LDA gives Cu2PF (space group R-3m) (at 6 GPa) an average DOS within approximately ±0.2 eV of the Fermi level of 0.296 states/eV per atom and a Fermi-surface average of v_F of 6.492 10⁵ m/s.
WC predicts that Au3Mg (space group Pm-3m) has an average DOS within approximately ±0.2 eV of the Fermi level of 0.319 states/eV per atom and a Fermi-surface average of v_F of 10.48 10⁵ m/s.
WC predicts that NbVN2 (space group #156) (at 1.5 GPa) has an average DOS within approximately ±0.2 eV of the Fermi level of 0.549 states/eV per atom and a Fermi-surface average of v_F of 2.660 10⁵ m/s.
WC predicts that TiSi (space group #65) has an average DOS within approximately ±0.2 eV of the Fermi level of 0.536 states/eV per atom.
r²SCAN predicts that Ba2N (space group #166) has an average DOS within approximately ±0.2 eV of the Fermi level of 0.555 states/eV per atom and a Fermi-surface average of v_F of 3.012 10⁵ m/s.
PBE gives Sn2S3Te (space group #156) (on the lattice of Mo2S3Te) an average DOS within approximately ±0.2 eV of the Fermi level of 0.303 states/eV per atom.
SCAN predicts that SnSi3CGe3 (space group #38) (-1% uniaxial strain along [010]) has an average DOS within approximately ±0.2 eV of the Fermi level of 0.224 states/eV per atom.
PBE gives WCrN2 (space group #25) (+3% shear strain between [010] and [001]) (remark: doubtful) an average DOS within approximately ±0.2 eV of the Fermi level of 0.649 states/eV per atom, a Fermi-surface average of v_F of 3.229 10⁵ m/s, an E_strained − E_unstrained of 5.959 meV atom⁻¹ and a shearing stress of 6.825 GPa.